Computed values

r²SCAN gives 119Sn Mössbauer spectroscopy of SnGaZn2Rh4 (P4/mmm) an isomer shift against CaSnO3 or SnO2 (Sn) of 1.22 mm/s, a quadrupole splitting (Sn) of -0.05 mm/s, a field gradient Vzz (Sn) of 0.58 ×10²¹ V/m² and a field gradient's asymmetry (Sn) of 0.00.